* β-HfMo2O8 (space group C2/c), Bi substituting for Hf, 1 in 4: DFT (PBEsol) substitution energy 8.11 eV
* VB$_{2}$ (space group P$\bar{3}$m1, trigonal), tellurium substituting for boron, 1 in 36: r2SCAN meta-GGA substitution energy 12.03 eV
* K$_{2}$PdF$_{3}$Cl (space group Amm2, orthorhombic), silver substituting for palladium, 1 in 4: HSE06 hybrid DFT substitution energy 1.22 eV
* MgAl2O4 (space group I41/amd), Cr substituting for Al, 1 in 8: N12 substitution energy 2.91 eV
* TaPt$_{3}$S$_{4}$Se$_{4}$ (space group P3m1, trigonal), bromine substituting for sulfur (site 4 of 4), 1 in 12: rVV10 substitution energy -0.17 eV
* SrGa2Al6 (space group P4/mmm), Si substituting for Al (site 2 of 3), 1 in 24: HSE06 hybrid DFT (remark: doubtful) substitution energy 0.73 eV
* Ba6PtNi (space group P-31c), Co substituting for Pt, 1 in 4: PET-OMat-S (machine-learned potential) substitution energy 3.02 eV
* chalcopyrite CuAlSe2 (space group I-42d), Sc substituting for Cu, 1 in 8: r2SCAN meta-GGA substitution energy 0.45 eV
* MgAs2 (space group I4122), Sc substituting for Mg, 1 in 8: DFT (PBEsol) substitution energy -0.10 eV
* Ga$_{5}$PAs$_{3}$Sb (space group Cm, monoclinic), sulfur substituting for antimony, 1 in 5: DFT (PBEsol) (remark: doubtful) substitution energy -0.57 eV
* Be$_{2}$SSe (space group P$\bar{4}$m2, tetragonal), arsenic substituting for sulfur, 1 in 16: HSE06 hybrid DFT substitution energy 3.29 eV
* Zr$_{3}$C$_{2}$O (space group C2/m, monoclinic), nitrogen substituting for oxygen, 1 in 6: DFT (PBEsol) substitution energy 1.80 eV
* CsMnCl$_{3}$ (space group Pm$\bar{3}$m, cubic), bismuth substituting for manganese, 1 in 8: MS-B86bl (remark: doubtful: it includes the strain energy of another functional's geometry) substitution energy 2.70 eV
* Sc$_{5}$Si$_{3}$ (space group P6$_{3}$/mcm, hexagonal), lead substituting for silicon, 1 in 12: r2SCAN meta-GGA substitution energy 0.85 eV
* MgIrP (space group Pnma, orthorhombic), zinc substituting for magnesium, 1 in 8: DFT (PBEsol) substitution energy 1.26 eV
* GeSi$_{5}$ (space group Cc, monoclinic), phosphorus substituting for silicon (site 3 of 5), 1 in 60: PET-OMat-S (machine-learned potential) substitution energy 0.05 eV